Computed values

CuH10C10P2O2I (C2), holes by HSE06 + spin-orbit coupling => peak relaxation-time-normalized power factor at room temperature 12 ×10¹⁰ W/(m K² s), peak relaxation-time-normalized power factor at 600 K 15 ×10¹⁰ W/(m K² s), peak relaxation-time-normalized power factor at 900 K 17 ×10¹⁰ W/(m K² s)
Sc4Bi3Te (Cmmm) by r2SCAN+rVV10 (remark: without LO-TO splitting) => top zone-centre optical mode 227 cm-1
Tl2SnO3 (Pnma), n-type carriers by HSE06 + spin-orbit coupling => peak relaxation-time-normalized power factor at room temperature 22 ×10¹⁰ W/(m K² s), peak relaxation-time-normalized power factor at 600 K 46 ×10¹⁰ W/(m K² s), peak relaxation-time-normalized power factor at 900 K 71 ×10¹⁰ W/(m K² s)
caesium metaborate (CsBO2) (R-3c) by r2SCAN => energy above hull (E_hull) 0.0 meV per atom, cohesive energy per atom 5.57 eV atom⁻¹, crystallographic density D_x 3.86 g/cm³ [experimental value: CsBO2 (cubic): density = 3.7 g/cm³ (approximate)]